HSE06 ΔSCF on r2SCAN+rVV10 geometries gives a C atom (in C9H17N2O3Zr; bonded to H, 2 C and Zr; C-C 1.42 to 1.49 Å, C-Zr 2.43 Å; one of 2 alike) of the adsorbed product of the step O-Zr(C5H5)(NMe2)2* + O3 → O-Zr(NMe2)2(C5H5O3)* (earlier: ZrCp(NMe2)3 binds at O-H and loses NMe2 as HNMe2) on α-cristobalite SiO2(101) with 4.9 single silanols per nm² (coverage 0.61 per nm²) (remark: its lab check passed, but had no case like this; the product may have lower forms) a C 1s core ionization energy (relative to the vacuum level of the surface with no adsorbate, calibrated using one experimental peak) of 289.91 eV.

HSE06 ΔSCF on r2SCAN+rVV10 geometries predicts that a C atom (bonded to H, 2 C and Mg; C-C 1.39 to 1.49 Å, C-Mg 2.28 Å) of intact adsorbed MgCp2 on fluorinated monoclinic HfO₂(1̄11) surface (18.3 F/nm²) (surface coverage 0.76 nm⁻²) (remark: its lab check passed, but had no case like this; the surface is metastable, as it has a lower form; partly dissociated, with a bond stretched by over 18%; a bond of the surface opens) has a C 1s core ionization energy (relative to the vacuum level of the surface with no adsorbate, calibrated using one experimental peak) of 291.13 eV.